Simulation summary

La1 N1 Ni1 (P4_2/mmc, tetragonal) by r2SCAN meta-GGA -> E_f -0.96 eV/atom
RuRh4 (R-3m), (10-11) surface, 9.2 Å film by HSE06 hybrid DFT -> theoretical E_g 0.00 eV